First-principles data

cesium tin mercury bromide Cs2SnHgBr6 (R-3) by GGA-PBEsol (remark: without LO-TO splitting) => highest zone-center phonon frequency 131 cm-1